Computed values

germanium adatom on tungsten (100) by r2SCAN+rVV10 (remark: the slab's magnetism may be an artefact) → nearest-neighbour distance to W at the saddle point for the most facile hop 2.51 Å, adatom height at the transition state of the easiest hop, relative to the clean surface's outermost atom 1.83 Å, q_Bader(TS), lowest-barrier hop -0.36 e, unsigned Hirshfeld spin moment of the adatom in the transition state for the easiest hop 0.00 μ_B